Simulation summary

monoclinic ZrO₂ (P2₁/c), (Hᵢ + Ca_Zr) complex, charge 0, spin 1/2, about C1 symmetry, nucleus: O with 1 H at 1.83 Å, 2 Zr at 2.02 to 2.09 Å and 1 Ca at 2.25 Å, 2.77 Å from the atom with the most spin | HSE06 (remark: this charge is never the stable one) | net p-electron spin within the atom's projector augmented-wave sphere: 0.015 electrons
HfZrO₄ (Pc), (Ta_Hf + Si_Hf) complex, polar orthorhombic phase, Hf and Zr in alternate (001) planes, charge 0, spin 1/2, about C1 symmetry, nucleus: O with 1 Ta at 1.95 Å and 2 Zr at 2.03 to 2.11 Å, 1.95 Å from the atom with the most spin | HSE06 (remark: this charge is never the stable one) | net p-electron spin within the atom's projector augmented-wave sphere: -0.004 electrons
α-Al₂O₃ (R-3c), (La_Al + C_Al) complex, charge 0, spin 1/2, about C1 symmetry, nucleus: O with 1 C at 1.34 Å and 2 Al at 1.90 to 2.05 Å, 1.34 Å from the atom with the most spin | HSE06 | net p-electron spin within the atom's projector augmented-wave sphere: 0.046 electrons
B1 MgO, Li_Mg defect, charge 0, spin 1/2, about C4v symmetry, nucleus: O with 5 Mg at 2.14 to 2.21 Å and 1 Li at 2.30 Å, with the most spin | HSE06 (remark: HSE06, which gave the structure, may spread the hole too far) | net p-electron spin within the atom's projector augmented-wave sphere: 0.536 electrons
bixbyite Y₂O₃, (Si_Y + N_O) complex, charge +3, spin 1/2, on the Y site with 6 O at a mean 2.28 Å, about C1 symmetry, nucleus: N with 1 O at 1.38 Å, 1 Si at 1.81 Å and 1 Y at 2.48 Å, part of the defect and with the most spin | HSE06 | net p-electron spin within the atom's projector augmented-wave sphere: 0.494 electrons
alpha-quartz SiO₂ (P3₂21), (Cuᵢ + Mg_Si) complex, charge +2, spin 3/2, about C1 symmetry, nucleus: O with 1 Si at 1.68 Å and 1 Mg at 1.95 Å, with the most spin | HSE06 | net p-electron spin within the atom's projector augmented-wave sphere: 0.679 electrons
rutile TiO2 (P42/mnm), Ru on Ti's site, charge 0, spin 1, about D2h symmetry, nucleus: O with 1 Ru at 1.95 Å and 2 Ti at 1.99 Å, 1.95 Å from the atom with the most spin, mean of 2 alike | HSE06 | net p-electron spin within the atom's projector augmented-wave sphere: 0.070 electrons
monoclinic HfO₂, Rh_Hf defect, charge +1, spin 1, about C1 symmetry, nucleus: O with 1 Rh at 2.14 Å and 3 Hf at 2.17 to 2.37 Å, 2.14 Å from the atom with the most spin | HSE06 | net p-electron spin within the atom's projector augmented-wave sphere: 0.024 electrons